DFT results

Within r2SCAN+D4, HfLu2S5 (C2/m) is found to have an energy of a vacancy of S in a face of 4.41 eV.